DFT results

| compound | symmetry | case | method | remark | vertical transition energy for radiative hole capture, initial charge state 0 [eV] | vertical optical transition energy for hole ionization at q = +1 [eV] |
|---|---|---|---|---|---|---|
| monoclinic HfO<sub>2</sub> | #14 | substitutional selenium impurity at the oxygen site, on the O site with 3 Hf neighbours at a mean 2.08 Å, net spin 1 μB at charge +1 and 0 μB at charge 0 | HISS | it has rearranged away from the named sites; one charge is never the lowest (negative U); the host also self-traps holes; such values missed their lab check | 1.37 | 3.83 |